Crystal & Space group & System & Method & Remark & Result \\
\hline
LiLuNiPb & F-43m & +1% biaxial strain in the (001) plane & PBE0-1/3 & doubtful: the k-points may have missed a band edge, or a crossing of bands & computed band gap 1.00 eV \\
HfZrTaSe6 & P3m1 & +0.5% biaxial strain in the (0001) plane & rev-vdW-DF2 & - & density of states within about 0.2 eV of the Fermi level 0.333 states/eV per atom; energy relative to the unstrained cell 0.436 meV/atom; mean in-plane stress, positive in tension 0.648 GPa \\
chalcopyrite AgGaS2 & I-42d & - & PBEsol & - & electron effective mass 0.13 electron masses \\
Zr2GaB & R-3m & -1% biaxial strain in the (11-20) plane & r2SCAN & - & computed band gap 0.00 eV \\
ordered Mg0.5Cd0.5Te & Amm2 & +3% uniaxial strain along [010] & HSE06 & - & longest distance from Te to its first shell of neighbours 2.947 Å; mean transverse strain -0.843 % \\
CsBaP & F-43m & - & SCAN & - & volume 42.0 Å³ per atom \\
Zr4Te5S & C2/m & +1.5% biaxial strain in the (010) plane & PET-OMAD-S (machine-learned potential) & - & volume 25.9 Å³ per atom \\
LuSiO & R-3m & +2.25% shear strain between [11-20] and [1-100] & PBEsol & - & computed band gap 0.54 eV \\
Rb2LiCrH6 & P-3m1 & - & CAM-B3LYP & - & computed band gap 8.16 eV \\
TiVMo2N4 & P3m1 & - & RPA@r2SCAN & - & formation energy -0.86 eV per atom \\
La2Pd4Ga3Si & P-4m2 & - & r2SCAN+SOC & - & formation energy -0.88 eV per atom \\
Cs2TaCl4I2 & I4/mmm & - & PBEsol & - & density of states within about 0.2 eV of the Fermi level 1.026 states/eV per atom \\
Au4Ga3Bi3 & P3m1 & -1% biaxial strain in the (0001) plane & MS-PBEl & - & density of states within about 0.2 eV of the Fermi level 0.421 states/eV per atom \\
LuSc3O6 & R-3 & - & r2SCAN & - & computed band gap 4.52 eV \\
ordered In0.8Al0.2Sb & R-3m & - & PET-MAD-S 1.6 (machine-learned potential) & - & bulk modulus 53 GPa \\
Mg4Ta2O9 & P-3 & - & MACE-MPA-0 (machine-learned potential) & doubtful & elastic Debye temperature 456.4 K \\